First-principles data

r2SCAN+rVV10 predicts that the band of the symmetric Ti-F stretch of F bonded to two Ti (mixed with the motion of the slab's own bonds; 6 modes per cell) on fluorinated rutile TiO2(110), with 5.2 terminal F and 5.2 bridging F per nm² (1.1 nm² cell) (remark: not checked against measurements; one of several forms of this termination; less sure, as it couples to atoms that were held) has an absolute IR intensity A per cell (E-field perpendicular to the surface) of 70 km/mol.